First-principles data

Compound  Space group  Theory  Shear modulus [GPa]  E-modulus [GPa]  Poisson's coefficient ν  Theoretical density [g/cm³]  Bulk modulus (K) [GPa]  Elastic anisotropy (universal index)
NiCoO3  P-1  r2SCAN+U  108  276  0.28  6.02  206  0.05
CaPt3O6  Cmmm  DFT-r2SCAN  72.7  195  0.34  10.1  206  0.78
Ta5Ru6Ge  Immm  DFT-r2SCAN  95.0  255  0.34  14.3  267  0.13
Ce3Ru4Al12  P63/mmc  DFT-r2SCAN  81.8  200  0.22  5.89  121  0.07
La3RuBi  P63/mmc  r2SCAN+rVV10  20.3  52.8  0.30  8.09  43.5  0.41
Rb4SnS4  P-43n  r2SCAN+rVV10  8.7  23.1  0.33  3.23  22.7  0.46
HfTeSe4  C2/m  r2SCAN+rVV10  21.5  52.6  0.23  6.44  25.8  3.4
Sc4ZrCu5  P4/mmm  DFT-r2SCAN  42.6  112  0.31  5.75  101  0.11
TiFe2P2  P-3m1  DFT-r2SCAN  67.0  170  0.27  5.41  120  0.56
Y3Ga3Ge  Imm2  DFT-r2SCAN  56.1  136  0.21  5.80  76.8  0.24
Pd2Sn4Sb  R-3m  DFT-r2SCAN  17.2  48.0  0.40  7.96  77.7  0.24
BiSe2 (bismuth diselenide)  C2/m  r2SCAN+rVV10  15.6  40.1  0.29  7.30  27.2  3.0